Simulation summary

Crystal	Space group	Theory	Minimum direct energy gap less the fundamental gap with the dielectric-dependent hybrid DD-r²SCANH [eV]
CsB3O5	Cc	DD-r2SCANH with spin-orbit coupling	0.19
tetragonal LaSeF	-	DD-r2SCANH with spin-orbit coupling	0.00
BiZn2O6P	Pnma	DD-r2SCANH with spin-orbit coupling	0.11
AlPO4	P63	DD-r2SCANH	0.00